| formula | system | method | remark | result |
|---|---|---|---|---|
| O vacancy near the amorphous ZrO₂/amorphous SiO₂ interface | at a depth of 1.4 Å in amorphous SiO₂ from interface 2, with 2 Si and 1 Zr nearest neighbors | HISS | one site in one model; not converged with the cell's size; the same calculation in HSE06 missed its lab check | defect effective U parameter centered on charge state 0 2.04 eV |
| near-interface H interstitial at HfO₂ on GaN(0001) | a-HfO₂/GaN(000-1) (N face) interface 2, 4.6 Å into the a-HfO₂, 1 O bonded at q = +1, 3 Hf bonded at q = -1 | TASK | one site in one model; the H stays a proton, with its electrons on the stack's own atoms; the same calculation in HSE06 missed its lab check | defect effective U parameter centered on charge state 0 -2.90 eV |
| interstitial carbon near the 4H-SiC(11-20)/SiO₂ interface | host: amorphous SiO₂, depth from interface 2: 2.5 Å, coordination at charge +2: 2 O + 1 Si, at charge -2: 2 O + 1 Si | HISS | one site in one model; includes a wider rearrangement of the stack; its rebonding leaves an atom further out short of a bond; the defect moves or rebonds away from this site; the same calculation in HSE06 missed its lab check | defect effective U parameter centered on charge state 0 1.72 eV |
| oxygen interstitial near the interface between orthorhombic Hf₀.₅Zr₀.₅O₂(100) and amorphous Al₂O₃ | site in a-Al₂O₃ at 4.1 Å from interface no. 1, coordinated by 3 Al in the 0 state and by 3 Al in the -2 state | HISS | one site in one model; the defect moves or rebonds away from this site; its depth differs with its charge; the same calculation in HSE06 missed its lab check | defect effective U parameter centered on charge state -1 -1.27 eV |
| interstitial hydrogen near the HfO₂/Si(001) heterointerface | HfO₂ on the lower Si(001) face, interface 2, 7.9 Å into the Si, bonded to 2 Si for q = +1, to 1 Si for q = -1 | DFT (r2SCAN) | one site in one model; its depth differs with its charge; the same calculation in HSE06 missed its lab check | defect effective U parameter centered on charge state 0 0.04 eV |
| interstitial zinc near the interface between amorphous SiO₂ and amorphous InGaZnO₄ in model 2 | site in a-SiO₂ at 0.7 Å from interface no. 1, coordinated by 4 O in the +2 state and by 4 O in the 0 state | DFT (r2SCAN) | one site in one model; includes a wider rearrangement of the stack; not converged with the cell's size; the same calculation in HSE06 missed its lab check | defect effective U parameter centered on charge state +1 -0.58 eV |
| interstitial H near the interface of pseudomorphic Ge on Si(001) | interface 1, 7.3 Å deep in Ge, 2 bonded Ge neighbours when charged +1, 1 when charged -1 | hybrid DFT (HSE06) | one site in one model; a charge may be bound only by the small cell; this method missed its lab check | defect effective U parameter centered on charge state 0 -0.50 eV |
| single arsenic vacancy near the interface of fully strained In₀.₅Ga₀.₅As on (001)-oriented InP | 3.7 Å from interface 1 on the In₀.₅Ga₀.₅As side, at a site with 2 Ga and 2 In nearest neighbours | TASK | one site in one model; the same calculation in HSE06 missed its lab check | defect effective U parameter centered on charge state +2 -0.54 eV; defect effective U parameter centered on charge state +1 1.45 eV |
| near-interface V_Si at SiO₂/relaxed Si₀.₂₅Ge₀.₇₅(001) | 2.4 Å from interface 1 on the Si₀.₂₅Ge₀.₇₅ side, at a site with 2 Ge and 2 Si nearest neighbours | DFT (r2SCAN) | one site in one model; includes a wider rearrangement of the stack; not converged with the cell's size; the same calculation in HSE06 missed its lab check | defect effective U parameter centered on charge state -1 0.27 eV |
| In-vacancy defect close to the Al₂O₃-on-In₀.₅Ga₀.₅As(001) interface (In₀.₅Ga₀.₅As termination: As) | 8.4 Å from interface 2 on the In₀.₅Ga₀.₅As side, lower As-terminated In₀.₅Ga₀.₅As (001) abutting Al₂O₃, 4×As coordination | DFT (r2SCAN) | one site in one model; the defect moves or rebonds away from this site; a broken-symmetry spin state; the same calculation in HSE06 missed its lab check | defect effective U parameter centered on charge state -1 0.31 eV |
| Si on Hf's site near the interface of monoclinic HfO2(001) on amorphous SiO2 | 0.4 Å into the monoclinic HfO2 from interface 2, at a site bonded to 7 O | DFT (r2SCAN) | one site in one model; includes a wider rearrangement of the stack; the same calculation in HSE06 missed its lab check | defect effective U parameter centered on charge state 0 4.32 eV |
| substitutional Zn on an Hf site near the amorphous HfO₂/amorphous InGaZn₄O₇ interface | z = 1.1 Å into a-HfO₂ (z = 0 at interface 2), bonding neighbors: 6 O | HISS | one site in one model; involves a charge at which the stack's own anions bond to each other; not converged with the cell's size; the same calculation in HSE06 missed its lab check | defect effective U parameter centered on charge state -1 -0.31 eV |